First-principles data

Task: estimate the r2SCAN+rVV10 result for C17H17BrClNO3 (P-1).
Answer: formation energy from the elements -0.2 eV per atom

Q: What does r2SCAN+rVV10 give for C10H8Br2CdCl2N2 (P21/c, No. 14)?
A: The formation energy from the elements is -0.2 eV per atom.

Task: estimate the DFT-r2SCAN result for NiNb4C2S4 (P2/m, No. 10).
Answer: formation energy from the elements -1.0 eV per atom

Q: What does r2SCAN+rVV10 give for Na2MgUTe4 (P2/m, No. 10)?
A: The formation energy from the elements is -1.1 eV per atom.

Task: estimate the DFT-r2SCAN result for Ca2Pd6Si (R-3m, No. 166).
Answer: formation energy from the elements -0.8 eV per atom

Task: estimate the r2SCAN+U+rVV10 result for RbMnBr2F (P4/mmm, No. 123).
Answer: formation energy from the elements -2.1 eV per atom

Q: What does r2SCAN+rVV10 give for La2ScZrSb4 (P2/m)?
A: The formation energy from the elements is -1.2 eV per atom.

Q: What does DFT-r2SCAN give for MgAu5Ge (P4/mmm)?
A: The formation energy from the elements is -0.2 eV per atom.